Simulation summary

At the OFR2 level, the niobium zirconium tungsten carbide NbZrW2C4 (P2/m) (at the lattice parameters of HfZrW2C4) shows a DOS within ~0.2 eV of EF of 0.369 states/eV per atom.
At the v2-sregTM level, intermetallic Ca2MgNi4Al3 (P-4m2) (uniaxial strain ∥ [001]: +0.8%) (remark: doubtful) shows a DOS within ~0.2 eV of EF of 0.600 states/eV per atom.
At the DFT-PBEsol level, Zn8In (I4/mmm) (remark: doubtful) shows a DOS within ~0.2 eV of EF of 0.297 states/eV per atom.
At the DFT-PBEsol level, intermetallic MnRu3Ga4 (P4/mmm) shows a DOS within ~0.2 eV of EF of 0.705 states/eV per atom, a spin polarization ratio near the Fermi energy of -5.32 %, a modulus of rigidity (Hill average) of 85.35 GPa, a modulus of elasticity (Hill average) of 222.8 GPa, an elastic tensor component C11 of 266.8 GPa and an elastic tensor component C12 of 135.7 GPa.
At the BEEF-vdW level, intermetallic Co3Pd5 (P4/mmm) shows a DOS within ~0.2 eV of EF of 1.127 states/eV per atom, a spin polarization ratio near the Fermi energy of -75.27 % and a largest atomic spin magnetic moment of 2.049 Bohr magnetons.
According to rVV10, intermetallic VNbCo6 (P-6m2) (at the lattice parameters of VCrCo6) has a DOS within ~0.2 eV of EF of 0.860 states/eV per atom.
At the vdW-DF-cx level, BaPdP2 (Cmcm) shows a DOS within ~0.2 eV of EF of 0.357 states/eV per atom.
At the GAM level, intermetallic MnFe2PtPd2 (P2/m) (remark: not the ground state) shows a DOS within ~0.2 eV of EF of 0.685 states/eV per atom, a spin polarization ratio near the Fermi energy of -57.90 % and a largest atomic spin magnetic moment of 3.896 Bohr magnetons.
According to MN15-L, the calcium rhodium oxide Ca3RhO6 (Fm-3m) has a DOS within ~0.2 eV of EF of 0.728 states/eV per atom.
At the OFR2 level, the yttrium gold silicide YAuSi (P63/mmc) shows a DOS within ~0.2 eV of EF of 0.389 states/eV per atom.
According to DFT (LDA), intermetallic AuCu2In2 (I4mm) has a DOS within ~0.2 eV of EF of 0.361 states/eV per atom.
At the DFT-r2SCAN level, alpha-Pd3Nb (pressure: 2 GPa) shows a DOS within ~0.2 eV of EF of 0.450 states/eV per atom and an average Fermi velocity of 4.765 10⁵ m/s.
According to DFT-HSE06, the strontium rhodium cadmium nitride Sr2RhCdN (P4/mmm) (uniaxial strain ∥ [001]: -1%) has a DOS within ~0.2 eV of EF of 0.254 states/eV per atom.
According to DFT-HSE06, Sc3RhCu2Al3 (P-62m) has a DOS within ~0.2 eV of EF of 0.537 states/eV per atom.
According to DFT-HSE06, intermetallic Ca2In (Cmcm) (pressure: 1.5 GPa) (remark: doubtful) has a DOS within ~0.2 eV of EF of 0.522 states/eV per atom.
According to v2-sregTM, Nb5V2 (I4/mmm) (remark: doubtful: the average over energy may be far from the value at the Fermi level itself, and can even change the other way) has a DOS within ~0.2 eV of EF of 1.538 states/eV per atom.
At the DFT-r2SCAN level, intermetallic Au5Zn3 (P4/mmm) (pressure: 5 GPa) shows a DOS within ~0.2 eV of EF of 0.224 states/eV per atom.
According to DFT-PBEsol, intermetallic MnCo6 (C2/m) (remark: doubtful) has a DOS within ~0.2 eV of EF of 1.436 states/eV per atom, a spin polarization ratio near the Fermi energy of -29.58 % and a largest atomic spin magnetic moment of 1.584 Bohr magnetons.
At the DFT-HSE06 level, KCaNb2O6 (Cmmm) shows a DOS within ~0.2 eV of EF of 0.137 states/eV per atom.
At the optB86b-vdW level, intermetallic Sc5Ag4Zn (P4/mmm) shows a DOS within ~0.2 eV of EF of 0.880 states/eV per atom.
At the DFT-HSE06 level, PuGe (Pnma) shows a DOS within ~0.2 eV of EF of 0.292 states/eV per atom, a spin polarization ratio near the Fermi energy of 9.77 % and a largest atomic spin magnetic moment of 5.018 Bohr magnetons.
According to DFT-PBEsol, the iridium nickel silicide IrNi3Si2 (P-6m2) has a DOS within ~0.2 eV of EF of 0.567 states/eV per atom.
At the LAK level, intermetallic Ir7Pt (Fmm2) (uniaxial strain ∥ [001]: +3%) shows a DOS within ~0.2 eV of EF of 1.301 states/eV per atom.
According to DFT (LDA), the scandium nitride Sc2N3 (P-3m1) (at the lattice parameters of U2N3) has a DOS within ~0.2 eV of EF of 1.053 states/eV per atom.